Calculated properties

Formula	Symmetry	System	Method	Remark	Result
Pt3S4Se2	P-3m1	+1.5% biaxial strain in the (0001) plane	rev-vdW-DF2	doubtful: it includes the strain energy of another functional's geometry	strain energy 12.61 meV per atom
Ti2Nb2CoRu3	Fmmm	ε_biax = -1.5% in the (100) plane	PET-OMat-S (machine-learned potential)	-	strain energy 5.480 meV per atom; average in-plane stress (tensile positive) -3.769 GPa
NbWTe4	-	sheet, uniaxial ε = +2% along the shortest lattice translation	LDA	-	strain energy 3.058 meV per atom; in-plane uniaxial stress (+ tensile, − compressive) 1.515 N/m
alpha-quartz silica	P3221	uniaxially strained by +3% along [0001]	non-SCC DFTB (tight binding)	-	strain energy 2.305 meV per atom; σ (uniaxial, tension positive) 1.995 GPa
WMoN2	Cc	-3% biaxial strain in the (001) plane, other dimensions held	MACE-MPA-0 (machine-learned potential)	doubtful	strain energy 67.94 meV per atom; average in-plane stress (tensile positive) -40.28 GPa
AlB3N2P2	P3m1	ε_biax = +1.2% in the (0001) plane	PBE+D3(BJ)	doubtful	strain energy 5.874 meV per atom
MoFeB2	Pmc21	-2% biaxial strain in the (100) plane	SevenNet-l3i5 (machine-learned potential)	-	strain energy 10.11 meV per atom; average in-plane stress (tensile positive) -8.694 GPa
InGa3Al2As6	P3m1	-1% biaxial strain in the (11-20) plane	PET-OMAD-S (machine-learned potential)	-	strain energy 1.873 meV per atom; average in-plane stress (tensile positive) -1.262 GPa
Ba2LaNbO6	C2/m	+3% strain along [001], no Poisson relaxation	PET-OMAD-S (machine-learned potential)	-	strain energy 8.627 meV per atom; σ (uniaxial, tension positive) 5.606 GPa
NbVN2	P3m1	ε_biax = -1% in the (0001) plane	PET-OMAD-S (machine-learned potential)	-	strain energy 3.756 meV per atom; average in-plane stress (tensile positive) -6.427 GPa
ZnTe	F-43m	-4.5% uniaxial strain along [110], other dimensions held	Stillinger-Weber (force field)	-	strain energy 16.74 meV per atom; σ (uniaxial, tension positive) -4.954 GPa
Fe6Co5Ni	Pmmm	+1.6% strain along [010], no Poisson relaxation	EAM (force field)	-	strain energy 1.865 meV per atom; σ (uniaxial, tension positive) 3.250 GPa